TiMo3S4Se4 [Pmm2], +1% biaxial strain in the (010) plane by LDA => mean atomic volume 18.7 A^3/atom
VO [Pm-3m, #221], keeping the NbO lattice by PBEsol => DOS near E_F (about ±0.2 eV) 0.779 states/eV per atom, spin polarisation in the vicinity of the Fermi level 24.97 %, maximum site-projected spin moment 0.152 μB
ZnPbTe2 [P3m1, #156] by LDA => mean atomic volume 33.9 A^3/atom
β-CrPO4 [Cmcm], +3% biaxial strain in the (001) plane, other dimensions held by rSCAN (remark: not the ground state) => maximum site-projected spin moment 2.873 μB; vs measured: unstrained CrPO4 (β, CrVO4 type, Cmcm): ordered moment 2.5 μB (for Cr, neutron diffraction)
NbTi5C3N3 [Cm, #8], -0.8% [100] uniaxial strain by r2SCAN => mean atomic volume 10.0 A^3/atom
Ni3PtGe2Si2 [Pm, #6] by PET-OMat-S (machine-learned potential) => K_0 144 GPa
Sn2SeTe [Amm2, #38], -1.5% (001) biaxial strain by PBE+rVV10L => strain energy E_s 5.111 meV atom⁻¹, avg. in-plane stress (+ = tension) -1.921 GPa
Ta2LiKO6 [Pmm2, #25] by MACE-MPA-0 (machine-learned potential) (remark: without LO-TO splitting) => highest Γ-point phonon frequency 837 cm⁻¹
TiSiC2 [R3m, #160], +1.5% biaxial (0001) strain at constant perpendicular cell length by PET-OMat-S+D3(BJ) (machine-learned potential) (remark: without LO-TO splitting) => highest Γ-point phonon frequency 733 cm⁻¹
Pb3Sn3S5Se [Cm], -4.5% biaxial strain in the (001) plane, other dimensions held by LDA (remark: doubtful: the cells may differ in a second way, such as a distortion that only some of them made, so their differences needn't come from the stated change) => strain energy E_s 53.71 meV atom⁻¹
InMo6S8 Chevrel phase, -0.75% (0001) biaxial strain by PET-OMat-S (machine-learned potential) => mean atomic volume 18.7 A^3/atom
NaO [Immm, #71] by r2SCAN+D3(BJ) => m_e* 0.75 m_0
HfSi2N4 [I-42d, #122] by SevenNet-0 (machine-learned potential) => enthalpy of formation -1.19 eV atom⁻¹
MnLiK2F6 [Fm-3m, #225] by PBE (remark: doubtful: it includes the strain energy of another functional's geometry) => enthalpy of formation -2.89 eV atom⁻¹
ScSi2NbO8 [I-4m2, #119], -3.6% (110) biaxial strain by LAK => mean atomic volume 10.2 A^3/atom
PbSn2O3 [P21/m] by MS2 (remark: doubtful: the gap is so narrow that the bands may be crossed or inverted) => calculated band gap 0.11 eV
TaW2MoN4 [P-3m1] by MACE-MPA-0 (machine-learned potential) (remark: without LO-TO splitting) => highest Γ-point phonon frequency 586 cm⁻¹
P, sheet by LDA => ionization potential 5.02 eV
NaC12 [P6/mmm, #191] by GFN1-xTB (tight binding) => mean atomic volume 9.2 A^3/atom
Ti2ZrBa3O9 [P-3m1, #164], shear strain of +3% between the [0001] and [1-100] directions by PBEsol => strain energy E_s 4.072 meV atom⁻¹, shear stress 3.305 GPa
Ru2Mo2CN3 [P3m1, #156] by LAK (remark: doubtful: it includes the strain energy of another functional's geometry) => enthalpy of formation 0.22 eV atom⁻¹
GeSi7 [P-43m, #215] by GW (G0W0 from PBE) => calculated band gap 0.90 eV
Ir3PdSiGe3 [Pm, #6] by PBEsol => mean atomic volume 15.2 A^3/atom
Ba2Sb2O5 [P2_1/c, #14], +2% biaxial (001) strain at constant perpendicular cell length by r2SCAN => avg. in-plane stress (+ = tension) 3.124 GPa